{"formula": "KBaI3", "sg": "Cmcm, No. 63", "xc": "r2SCAN+rVV10", "field gradient Vzz (K) [×10²¹ V/m²]": -0.75, "field gradient's asymmetry (K)": 0.74, "quadrupole coupling size (K) [MHz]": 1.09, "highest NQR line (K) [MHz]": 0.594, "field gradient Vzz (Ba) [×10²¹ V/m²]": -1.56, "field gradient's asymmetry (Ba)": 0.77}